Computed values

Formula, Symmetry, Case, Functional, Remark, "Near-Fermi-level density of states (DOS, window half-width ≈ 0.2 eV) [states/eV per atom]"
(100) SrSnP surface, "P4/nmm, no. 129", slab thickness = 6.5 Å, r2SCAN meta-GGA, -, 0.246
NiAgAl2, R-3m, "(11-20) surface, 4.2 Å film", DFT (PBE), -, 0.709
(100) Fe₄Co surface, "C2/m, no. 12", slab thickness = 6.9 Å, DFT (PBEsol), doubtful, 1.927
MoC, -, "(10-10) film, about 8 Å thick, with As for the outermost C", DFT (PBEsol), -, 0.720
ε-Ti2N, P42/mnm, "(001) surface, 7.6 Å film", DFT (PBE), -, 0.974
(101̄0) In surface, "P6₃/mmc, no. 194", slab thickness = 5.8 Å, revPBE+D3(BJ), -, 0.514
CoNi2Si6, I4/mmm, "(100) surface, 5.7 Å film", DFT (PBE), -, 0.522
(101̄0) anti-NiAs-type NbN surface, -, slab thickness = 7.7 Å, r2SCAN meta-GGA, -, 0.399